Formula	Symmetry	System	Functional	Result
SrZnSbF	P4/nmm	Zn_i[0], simulation box of 32 atoms	HSE06 hybrid DFT	computed energy gap between occupied and unoccupied states 0.000 eV; largest local spin magnetic moment μ_spin 0.000 μB
K2TeBr4I2	C2/m	(001) surface plane, slab thickness = 6.4 Å	r2SCAN meta-GGA	surface energy 0.06 J/m2
Ba2WO5	Pnma	Mg_W, substitution level 1/4	DFT (PBEsol)	M_tot per cell 4 μB; largest local spin magnetic moment μ_spin 0.889 μB
CoNi2Al4	R-3m	-	MACE-MPA-0 (machine-learned potential)	cell volume per atom 13.2 Å^3/atom